According to LDA, a neutral O interstitial in Au5Ag [Amm2] (36-atom cell, Ag-rich) (remark: doubtful: it includes the strain energy of another functional's geometry) has an E_form of 0.09 eV. At the LDA level, a neutral Ga antisite on the Ni site (Ga_Ni) (site 2 of 3) in La2Ni4GaSi3 [P-4m2, #115] (relative to the pure elements, supercell of 30 atoms) (remark: doubtful: it includes the strain energy of another functional's geometry) shows an E_form of 0.06 eV. According to PBEsol, a neutral Y vacancy defect (Vac_Y) in Y2ZnAl [P4/mmm, #123] (relative to the pure elements, supercell of 32 atoms) has an E_form of 2.36 eV. According to PBEsol, a neutral Mg vacancy defect (Vac_Mg) in Mg4RhNi [I422, #97] (relative to the pure elements, supercell of 24 atoms) has an E_form of 2.08 eV. At the BEEF-vdW level, a neutral Se-on-Sc antisite (site 2 of 3) in Sc5AsSe4 [Immm] (30-atom cell, from the pure elements) (remark: doubtful: it includes the strain energy of another functional's geometry) shows an E_form of 1.98 eV. According to PET-OMat-S (machine-learned potential), a neutral N vacancy (site 3 of 6) in YSc4InN6 [P3m1] (36-atom cell, from the pure elements) has an E_form of 3.43 eV. At the HSE06 level, a neutral Ni vacancy in Nb3Ni2 [I4/mmm] (25-atom cell, Nb-rich) (remark: doubtful: it includes the strain energy of another functional's geometry) shows an E_form of 1.56 eV. According to HSE06, a neutral V vacancy in V2Pd [Fd-3m] (24-atom cell, Pd-rich) (remark: doubtful: it includes the strain energy of another functional's geometry) has an E_form of 0.84 eV. At the PBEsol level, a neutral Cu antisite on the Rh site (Cu_Rh) in ScRhCuSi2 [I-4m2, #119] (relative to the pure elements, supercell of 25 atoms) shows an E_form of 1.03 eV. At the PBEsol level, a neutral Ga antisite on the Ti site (Ga_Ti) in TiGaF5 [C2/c, #15] (relative to the pure elements, supercell of 28 atoms) shows an E_form of 4.17 eV. According to MACE-MPA-0+D3(BJ) (machine-learned potential), a neutral S vacancy (site 3 of 7) in Mo4S7Te [P3m1] (36-atom cell, from the pure elements) has an E_form of 3.01 eV. According to HSE06, a neutral Ti antisite on the Sb site (Ti_Sb) in TiCu2Sb [P4/mmm, #123] (relative to the pure elements, supercell of 32 atoms) (remark: doubtful: it includes the strain energy of another functional's geometry) has an E_form of 1.75 eV. At the PET-OMAD-S (machine-learned potential) level, a neutral Se-on-Zr antisite in Zr3TiIn3Se8 [R-3m] (30-atom cell, from the pure elements) shows an E_form of 3.49 eV. According to PBEsol, a neutral Cd antisite on the Ge site (Cd_Ge) in Ag2CdGeTe4 [I-4, #82] (relative to the pure elements, supercell of 32 atoms) has an E_form of 0.09 eV. At the LDA level, a neutral As antisite on the Al site (As_Al) (site 1 of 2) in Ga6Al2P3As5 [Pm, #6] (relative to the pure elements, supercell of 32 atoms) (remark: doubtful: it includes the strain energy of another functional's geometry) shows an E_form of 2.51 eV. According to HSE06, neutral H in an interstitial position (H_i) in SrNiTeO6 [P312, #149] (relative to the pure elements, supercell of 27 atoms) (remark: doubtful: it includes the strain energy of another functional's geometry) has an E_form of -1.45 eV. At the HSE06 level, a neutral Ti interstitial in TiGeO4 [Cm] (36-atom cell, from the pure elements) (remark: doubtful: it includes the strain energy of another functional's geometry) shows an E_form of -0.38 eV. According to HSE06, a neutral Ta vacancy defect (Vac_Ta) in TaW4MoN6 [P3m1, #156] (relative to the pure elements, supercell of 48 atoms) (remark: doubtful: it includes the strain energy of another functional's geometry) has an E_form of 0.09 eV. At the r2SCAN+D4 level, a neutral Al vacancy defect (Vac_Al) (site 2 of 3) in GaAl3N4 [Cc, #9] (relative to the pure elements, supercell of 32 atoms) shows an E_form of 9.30 eV. According to r2SCAN, a neutral vanadium vacancy defect (Va_V) in Hf2NbVN4 [Cm, #8] (relative to the pure elements, supercell of 32 atoms) has an E_form of 0.73 eV. At the TPSS level, a neutral Hf vacancy defect (Vac_Hf) (13-fold site) in Hf6RuAl2 [P-62m, #189] (relative to the pure elements, supercell of 27 atoms) (remark: doubtful: it includes the strain energy of another functional's geometry) shows an E_form of 3.39 eV. According to HSE06, a neutral Li vacancy defect (Vac_Li) in CsLiI2 [P4/nmm, #129] (relative to the pure elements, supercell of 64 atoms) (remark: doubtful: it includes the strain energy of another functional's geometry) has an E_form of 3.60 eV. At the LDA level, a neutral As vacancy defect (Vac_As) in ScAsSe [I4/mmm, #139] (relative to the pure elements, supercell of 30 atoms) (remark: doubtful: it includes the strain energy of another functional's geometry) shows an E_form of 1.02 eV. At the rVV10 level, a neutral S-on-Se antisite (site 1 of 6) in HfSnSSe3 [P3m1] (36-atom cell, from the pure elements) shows an E_form of -0.33 eV. According to r2SCAN, neutral interstitial As (As_i) in Ga4Al3As7 [P1, #1] (relative to the pure elements, supercell of 42 atoms) has an E_form of 3.76 eV. At the PBEsol level, a neutral W vacancy in W3Ag [Pm-3m] (32-atom cell, W-rich) shows an E_form of 2.47 eV. At the PET-OMat-S (machine-learned potential) level, a neutral Mg-on-Ga antisite (site 2 of 2) in Mg2Ga [P31m] (54-atom cell, Ga-rich) shows an E_form of 0.81 eV. According to LDA, a neutral Hf vacancy defect (Vac_Hf) in Mg3HfPd4 [P4/mmm, #123] (relative to the pure elements, supercell of 32 atoms) (remark: doubtful: it includes the strain energy of another functional's geometry) has an E_form of 2.69 eV. At the PET-OMat-S (machine-learned potential) level, neutral H in an interstitial position (H_i) in Zr4SnC2Sb [P-6m2, #187] (relative to the pure elements, supercell of 32 atoms) shows an E_form of 0.20 eV. According to HSE06, a neutral Mo vacancy defect (Vac_Mo) in Ta3W3Mo [Cm, #8] (relative to the pure elements, supercell of 28 atoms) (remark: doubtful: it includes the strain energy of another functional's geometry) has an E_form of 4.38 eV. At the PET-OMat-S (machine-learned potential) level, a neutral Fe antisite on the Rh site (Fe_Rh) in BaFeRhP2 [I-4m2, #119] (relative to the pure elements, supercell of 25 atoms) shows an E_form of 0.17 eV. At the PBEsol level, a neutral Zn vacancy (site 4 of 5) in Mg3Zn5O8 [R3m] (48-atom cell, from the pure elements) shows an E_form of 5.53 eV.